First-principles data

Within optB88-vdW//rev-vdW-DF2, RhF* + H* → Rh* + HF* on Rh(111) (remark: the same calculation in rev-vdW-DF2 missed its lab check; the saddle is only one stage's, and another may be higher; DFT didn't follow the whole path) is found to have an activation barrier with respect to the separately adsorbed reactants of 0.97 eV.
Within RPBE//rev-vdW-DF2, the surface step CH2CCH2* + O* → CH2CCH* + OH* on the (321) face of molybdenum is found to have an activation barrier with respect to the separately adsorbed reactants of 1.11 eV.
Within RPBE//rev-vdW-DF2, the surface step CH3CH(CH2)NC(CH3)O* + O* → CH3CH(CH)NC(CH3)O* + OH* on the (0001) face of cobalt is found to have an activation barrier with respect to the separately adsorbed reactants of 1.05 eV.
Within optB88-vdW//rev-vdW-DF2, the reaction Ti(CH3CH(CH2)CH3)Br3* + H* → TiBr3* + CH3CH(CH3)CH3* on Al-terminated γ-TiAl(110) (remark: the same calculation in rev-vdW-DF2 missed its lab check; a much lower path may exist) is found to have an activation barrier with respect to the separately adsorbed reactants of 1.28 eV.
Within optB88-vdW//rev-vdW-DF2, the reaction C2H4* + O* → CH2CH* + OH* on Ru(0001) (remark: the same calculation in rev-vdW-DF2 missed its lab check) is found to have an activation barrier with respect to the separately adsorbed reactants of 1.48 eV.
the reaction CCHCH2CHCCH2CH2CO* + O* → CCHCH2CHCCHCH2CO* + OH* on Ir(111) was studied in rev-vdW-DF2 (remark: this method missed its lab check), where its activation barrier with respect to the separately adsorbed reactants equals 1.31 eV.
Within r2SCAN+rVV10//rev-vdW-DF2, the reaction NbCl5* + H* → NbCl4* + HCl* on Si-terminated NbSi2(10-12) (remark: the same calculation in rev-vdW-DF2 missed its lab check; a lower path, on which other bonds change too, may exist) is found to have an activation barrier with respect to the separately adsorbed reactants of 2.29 eV.
the surface step CHCHCHC* + O* → CCHCHC* + OH* on the (111) face of nickel was studied in rev-vdW-DF2 (remark: this method missed its lab check), where its activation barrier with respect to the separately adsorbed reactants equals 1.44 eV.
the surface step CH3C(CH2)NC(CH3)NC(CH2)CH2* + O* → CH3C(CH)NC(CH3)NC(CH2)CH2* + OH* on the (111) face of copper was studied in rev-vdW-DF2 (remark: this method missed its lab check), where its activation barrier with respect to the separately adsorbed reactants equals 0.73 eV.
the Al(CH3)3 + ScCl3 → Al(CH3)3Cl + ScCl2 reaction with all species adsorbed on Al/Sc-terminated Al3Sc(111) was studied in optB88-vdW//rev-vdW-DF2 (remark: the same calculation in rev-vdW-DF2 missed its lab check; only an estimate, as no saddle converged), where its activation barrier with respect to the separately adsorbed reactants equals 1.08 eV.
Within r2SCAN+rVV10//rev-vdW-DF2, the reaction MoO2Cl2* + SiH3* → MoO2Cl* + SiH3Cl* on Mo/Si-terminated tetragonal MoSi2(110) (remark: the same calculation in rev-vdW-DF2 missed its lab check) is found to have an activation barrier with respect to the separately adsorbed reactants of 0.78 eV.
W(OH)Cl4* + H* → WCl4* + H2O* on Si-terminated tetragonal WSi2(112) was studied in r2SCAN+rVV10//rev-vdW-DF2 (remark: the same calculation in rev-vdW-DF2 missed its lab check; the surface itself rearranges; a lower path, on which other bonds change too, may exist; a much lower path may exist; only an estimate, as no saddle converged; a reactant or product has no intact minimum; further bonds break past the saddle), where its activation barrier with respect to the separately adsorbed reactants equals 3.10 eV.
Within rev-vdW-DF2, the reaction Ti(N(CH3)2)2Cl2* + H* → Ti(N(CH3)2)2Cl* + HCl* on Al-terminated Al3Ti(110) (remark: this method missed its lab check) is found to have an activation barrier with respect to the separately adsorbed reactants of 1.87 eV.
Within optB88-vdW//rev-vdW-DF2, the reaction of adsorbed RhF6 with adsorbed SiH3 to form adsorbed RhF5 and SiH3F on silicon-terminated RhSi(011) (MnP-type structure with b < a < c) (remark: the same calculation in rev-vdW-DF2 missed its lab check; only an estimate, as no saddle converged) is found to have an activation barrier with respect to the separately adsorbed reactants of 0.78 eV.
the reaction MoO2Cl2* + Si* → MoO2Cl* + SiCl* on Si-terminated Mo5Si3(110) was studied in rev-vdW-DF2 (remark: this method missed its lab check; a lower minimum lies just before the saddle), where its activation barrier with respect to the separately adsorbed reactants equals 0.53 eV.
the elementary step cyclo[CCHCH(O)CH2CH2CH]* + O* -> cyclo[CCCH2CH2CH(O)CH]* + OH* on the W(110) surface was studied in RPBE//rev-vdW-DF2, where its activation barrier with respect to the separately adsorbed reactants equals 1.15 eV.